methylated amorphous SiO2 (a model of SiOCH), with 2.8 Si-CH3 and 1.4 OH per nm², reaction O-H* + Ru(acac)3 → O-Ru(acac)2* + Hacac (Ru(acac)3 = tris(acetylacetonato)ruthenium) at a full inhibitor layer of acetic acid (bound by AcOH + OH* → C2H3O2* + H2O; 0.7 per nm²), 1.45 nm² cell, gas at 10 Pa by transition-state theory on rev-vdW-DF2//r2SCAN+rVV10 (remark: not checked against measurements; crowded by its periodic images; one patch of a glass that a learned potential made; the slab may have a lower form; with estimated vibrations) => log10 of the site-normalised net rate (s⁻¹) at 150 °C, parallel reactions not considered -22.4, log10 of the site-normalised net rate (s⁻¹) at 250 °C, parallel reactions not considered -19.1, log10 of the site-normalised net rate (s⁻¹) at 350 °C, parallel reactions not considered -16.8